Calculated properties

compound & functional & result \\
\hline
Hf2La2O7 pyrochlore & HSE06, on the structure from r2SCAN & ion-clamped dielectric constant from the HSE06 hybrid functional 4.05 \\
B2 CdSc & r2SCAN & calculated bandgap energy 0.00 eV \\